Compound  Symmetry  Theory  Result
Y4SnBi2  I-42d  DFT-r2SCAN  T_Curie 377 K; mean-field critical temperature 467 K; Curie–Weiss θ 467 K; magnon bandwidth 725 meV
K2CaCd2S4  C2/m  r2SCAN+rVV10  closest Cd–S contact distance 2.45 angstrom; closest Ca–S contact distance 2.82 angstrom; closest K–S contact distance 3.27 angstrom